We ran RPBE ΔSCF on r²SCAN+rVV10 geometries on a surface Ta atom (bonded to H and 3 N, and to O of the adsorbate; level with the adsorbate-free surface's top heavy atom) beside reacted hexafluoroacetylacetone (enol) (split into C5HF6O2 (on Ta) and H (on Ta)) on bare θ-TaN(0001), ending in Ta (adsorbed at an areal density of 1.12/nm²) (remark: its lab check passed, but had no case like this; the surface is metastable, as it has a lower form; its calibration, in a metal, may not carry over; other products may be lower) and found that its Ta 4f7/2 BE (vs. E<sub>F</sub>, one-point calibration to experiment) is 23.06 eV.